(B3P4H16)(BF4) (P1) by r²SCAN+rVV10 => formation energy -0.70 eV/atom
Zn3NiO4 (Cm) by r²SCAN+U => formation energy -1.49 eV/atom
dicalcium aluminate (P-3m1) by r2SCAN meta-GGA => formation energy -3.15 eV/atom [experimental value: Ca2Al2O5 (phase not stated): formation enthalpy = -704 kcal/mol (298 K)]
CuAlSi2P4 (I-42m) by HSE06+D3 => formation energy -0.34 eV/atom
SiOS (I-43m) by r2SCAN meta-GGA => formation energy -1.81 eV/atom
Cu2Ta4O11 (P1) by r²SCAN+U => formation energy -2.68 eV/atom
Mg4ZrN4 (P-1) by r2SCAN meta-GGA => formation energy -1.11 eV/atom
V5MoGeSi (Pmm2) by r2SCAN meta-GGA => formation energy -0.45 eV/atom
Tl3CuO2 (P21/c) by r²SCAN+U => formation energy -0.64 eV/atom
lithium monoboride (P63/mmc) by r2SCAN meta-GGA => formation energy -0.22 eV/atom
AgMg2InSe4 (Cm) by r²SCAN+rVV10 => formation energy -0.95 eV/atom
chalcopyrite copper indium diselenide by r2SCAN meta-GGA => formation energy -0.56 eV/atom [experimental value: formation enthalpy = -200 kJ/mol]
LiMgTa2S4Cl (P-6c2) by r2SCAN meta-GGA => formation energy -1.50 eV/atom
MgGeTeO6 (P312) by r2SCAN meta-GGA => formation energy -1.79 eV/atom
Ba9Sn5Br16 (Pmn21) by r2SCAN meta-GGA => formation energy -2.08 eV/atom
SrCaTaN3 (Cc) by r²SCANh => formation energy -1.41 eV/atom
HgIn4As5 (I-4) by r2SCAN meta-GGA => formation energy -0.23 eV/atom
magnesium oxide (P63/mmc) by r2SCAN meta-GGA => formation energy -2.96 eV/atom [experimental value: MgO (NaCl type, Fm-3m): formation enthalpy = -601.7 kJ/mol (298 K)]
AgInGa (Fmmm) by r2SCAN meta-GGA => formation energy 0.06 eV/atom
Na6Cu3Ti2GeO12 (C2/m) by r²SCANh => formation energy -1.98 eV/atom
ZrNbN (P4/nmm) by r2SCAN meta-GGA => formation energy -1.26 eV/atom
Cs4Hf3O7(O2) (P-1) by r2SCAN meta-GGA => formation energy -2.73 eV/atom
half-Heusler HfCoSb by optB86b-vdW => formation energy -0.70 eV/atom
TaAu2 (P6/mmm) by r²SCAN+rVV10 => formation energy -0.07 eV/atom
Zn5BeSe4Br4 (P-42m) by HSEsol => formation energy -0.94 eV/atom
Cs6PdH2 (P-3m1) by r²SCAN+rVV10 => formation energy -0.15 eV/atom
CrSiS3 (R-3) by r²SCAN+rVV10 => formation energy -0.85 eV/atom
Be4Ti2O7 (Cmc21) by r2SCAN meta-GGA => formation energy -2.87 eV/atom
MgZr4C4O (I4/m) by r2SCAN meta-GGA => formation energy -1.19 eV/atom
Cs3AsTe3 (R3m) by r²SCAN+rVV10 => formation energy -0.91 eV/atom
MnFeGe (I4mm) by r2SCAN meta-GGA => formation energy -0.02 eV/atom
AlOs2O6 (P42/mnm) by r2SCAN meta-GGA => formation energy -1.68 eV/atom